First-principles data

| compound | space group | system | theory | result |
|---|---|---|---|---|
| trigonal BiH6Li | No. 149 | - | DFT-LDA | electronic density of states near the Fermi level (within about 0.2 eV) 0.133 states/eV per atom |
| orthorhombic HfN2Nb | No. 59 | - | r²SCAN+SOC | electronic density of states near the Fermi level (within about 0.2 eV) 0.310 states/eV per atom |
| CuInNO | Pmc21 | - | TASK | electronic density of states near the Fermi level (within about 0.2 eV) 0.520 states/eV per atom |
| hexagonal Ga4MgSr | No. 191 | - | MS1 | electronic density of states near the Fermi level (within about 0.2 eV) 0.456 states/eV per atom |
| tetragonal CoNiZn2 | No. 123 | - | DFT-LDA | electronic density of states near the Fermi level (within about 0.2 eV) 1.004 states/eV per atom; ⟨vF⟩ 2.615 10⁵ m/s; spin polarization near EF -65.96 %; largest local magnetic moment (spin contribution) 0.936 Bohr magnetons |
| trigonal AgAu2CuIn | No. 156 | - | DFT-LDA | electronic density of states near the Fermi level (within about 0.2 eV) 0.290 states/eV per atom |
| tetragonal CaLiSb | No. 139 | - | PBEsol+D3(BJ) | electronic density of states near the Fermi level (within about 0.2 eV) 0.269 states/eV per atom |
| Sn2GePb5 | P3m1 | - | DFT (PBEsol) | electronic density of states near the Fermi level (within about 0.2 eV) 0.264 states/eV per atom |
| TaPt3Zn2 | P4/mmm | on the lattice of VPt3Zn2 | DFT-LDA | electronic density of states near the Fermi level (within about 0.2 eV) 0.321 states/eV per atom |
| Ir2Au | I4/mmm | - | r2SCAN meta-GGA | electronic density of states near the Fermi level (within about 0.2 eV) 0.986 states/eV per atom; ⟨vF⟩ 3.851 10⁵ m/s; direction-averaged Drude plasma frequency 5.711 eV; intraband plasma frequency ωp (E ∥ ab) 5.785 eV; free-carrier plasma energy in the c direction 5.559 eV; orientation-averaged ρλ product 7.579 10⁻¹⁶ Ω m² |
| tetragonal MnV2 | No. 139 | -1.5% (110) biaxial strain, out-of-plane dimension fixed | HISS | electronic density of states near the Fermi level (within about 0.2 eV) 0.340 states/eV per atom; ⟨vF⟩ 5.934 10⁵ m/s; strain energy 10.25 meV per atom; average in-plane stress (tensile positive) -9.607 GPa |
| trigonal C2Ga2V3W | No. 156 | - | DFT-LDA | electronic density of states near the Fermi level (within about 0.2 eV) 0.581 states/eV per atom |
| Au4SiP | R-3m | - | DFT (PBEsol) | electronic density of states near the Fermi level (within about 0.2 eV) 0.389 states/eV per atom; VRH shear modulus G 23.19 GPa; modulus of elasticity (Hill average) 65.70 GPa; single-crystal elastic constant C11 163.4 GPa; single-crystal elastic constant C12 118.0 GPa; single-crystal elastic constant C13 115.0 GPa |
| InWO4 | Cmmm | - | DFT-LDA | electronic density of states near the Fermi level (within about 0.2 eV) 0.221 states/eV per atom |
| cubic AgCuRhTa | No. 216 | lattice fixed to that of TaRhCoCu | HSE06 hybrid DFT | electronic density of states near the Fermi level (within about 0.2 eV) 0.675 states/eV per atom; ⟨vF⟩ 3.386 10⁵ m/s |
| rhombohedral CLiTi2 | No. 160 | - | r2SCAN meta-GGA | electronic density of states near the Fermi level (within about 0.2 eV) 0.862 states/eV per atom; ⟨vF⟩ 2.006 10⁵ m/s |
| tetragonal SiTiV | No. 129 | under uniaxial strain of +2% in the [100] direction | r2SCAN meta-GGA | electronic density of states near the Fermi level (within about 0.2 eV) 0.500 states/eV per atom; strain energy -0.726 meV per atom; uniaxial stress σ (positive in tension) -0.591 GPa |
| tetragonal In2LaPd4 | No. 139 | - | r2SCAN meta-GGA | electronic density of states near the Fermi level (within about 0.2 eV) 0.435 states/eV per atom |
| tetragonal AgHfPtZn | No. 119 | lattice fixed to that of HfRhPtZn | r2SCAN meta-GGA | electronic density of states near the Fermi level (within about 0.2 eV) 0.459 states/eV per atom; ⟨vF⟩ 4.417 10⁵ m/s; direction-averaged Drude plasma frequency 4.197 eV; intraband plasma frequency ωp (E ∥ ab) 4.511 eV; free-carrier plasma energy in the c direction 3.485 eV; orientation-averaged ρλ product 14.12 10⁻¹⁶ Ω m² |
| monoclinic CNNb2Ta2 | No. 6 | lattice fixed to that of Ta2V2CN | HSE06 hybrid DFT | electronic density of states near the Fermi level (within about 0.2 eV) 0.281 states/eV per atom |
| HfReSe2Te2 | P-6m2 | - | HSE06 hybrid DFT | electronic density of states near the Fermi level (within about 0.2 eV) 0.317 states/eV per atom |
| PdNiSi | P42/mmc | - | GAM | electronic density of states near the Fermi level (within about 0.2 eV) 0.577 states/eV per atom; VRH shear modulus G 41.91 GPa; modulus of elasticity (Hill average) 115.8 GPa; single-crystal elastic constant C11 220.4 GPa; single-crystal elastic constant C12 109.7 GPa; single-crystal elastic constant C13 152.0 GPa |
| PtTe | R-3m | -1.6% biaxial strain in the (0001) plane | r²SCAN+rVV10 | electronic density of states near the Fermi level (within about 0.2 eV) 0.436 states/eV per atom; ⟨vF⟩ 8.363 10⁵ m/s |
| hexagonal Ag5In | No. 189 | - | HISS | electronic density of states near the Fermi level (within about 0.2 eV) 0.222 states/eV per atom |